Calculated properties

| Formula | Symmetry | Case | Method | Result | observed |
|---|---|---|---|---|---|
| SrZn2Al2 | I4/mmm, #139 | - | r2SCAN | density 4.45 g/cm³; energy above competing phases -33 meV/atom; cohesive energy 2.71 eV/atom; states at Fermi level 0.34 per eV per atom | - |
| CaBi | P6_3/mmc, #194 | without spin polarization | r2SCAN | density 6.03 g/cm³; cohesive energy 3.12 eV/atom; states at Fermi level 0.04 per eV per atom | - |
| PNCl2 | Cmc2_1, #36 | - | r2SCAN+D4 | density 2.07 g/cm³ | PNCl2 (Pnma): density = 1.98 g/cm³ (298 K) |
| Li2Ca3PdPb3 | P-6m2, #187 | - | r2SCAN | density 6.40 g/cm³; energy above competing phases 14 meV/atom; cohesive energy 3.06 eV/atom; states at Fermi level 0.29 per eV per atom | - |
| Li4Mg2Pt3Ge3 | P3m1 | - | r2SCAN | density 8.40 g/cm³; energy above competing phases 1 meV/atom; cohesive energy 3.85 eV/atom; states at Fermi level 0.30 per eV per atom | - |
| NaSn2Sb2 | R-3m, #166 | - | r2SCAN+rVV10 | density 5.54 g/cm³; energy above competing phases 0 meV/atom; cohesive energy 2.93 eV/atom; states at Fermi level 0.45 per eV per atom | - |
| KCu2Si | R-3m, #166 | - | r2SCAN | density 3.73 g/cm³; energy above competing phases 3 meV/atom; cohesive energy 3.41 eV/atom; states at Fermi level 0.44 per eV per atom | - |
| BaPaP2 | R-3m, #166 | - | PBEsol | density 6.76 g/cm³; states at Fermi level 0.99 per eV per atom | - |